Compound  Symmetry  Case  Method  Remark  Result
Sc₄RuCo  I422  neutral point defect V_Co, vs. pure elements, 24 atoms/cell  BEEF-vdW  doubtful: it includes the strain energy of another functional's geometry  formation energy 1.45 eV
UIrSn(101̄0) slab  P6̄2m  t_film = 6.3 Å  DFT-PBEsol  -  surface energy 1.65 J/m²
Ru₃Rh₂Co₇  P3m1  -  DFT-PBEsol  -  density of states within about 0.4 eV of the Fermi level 1.179 states/eV per atom; spin polarisation near the Fermi level -9.02 %; largest spin moment on one atom 1.737 μB
Ta₂Mo₂Se₅Te₃  P3m1  point defect Bi_Te (site 1 of 3), 1 out of 9  DFT (LDA)  -  density of states within about 0.4 eV of the Fermi level 0.445 states/eV per atom; net spin moment of the cell 0.005 μB; largest spin moment on one atom 0.001 μB
KZrTe₂(112̄0) slab  R3m  t_film = 8.1 Å  r2SCAN+SOC  -  density of states within about 0.2 eV of the Fermi level 0.603 states/eV per atom
Be3Zn3SeTe5  P3m1  I substituting for Te (site 5 of 5), 1 in 15  BEEF-vdW  -  calculated widest gap near the Fermi level 1.075 eV; calculated gap between filled and empty levels 0.000 eV
beta-WSi₂  -  -  BEEF-vdW  -  calculated gap between filled and empty levels 0.026 eV
CoPt₆Sn  P4/mmm  neutral point defect Cᵢ, supercell of 32 atoms  DFT-PBEsol  -  density of states within about 0.4 eV of the Fermi level 0.960 states/eV per atom; spin polarisation near the Fermi level -0.43 %; largest spin moment on one atom 2.167 μB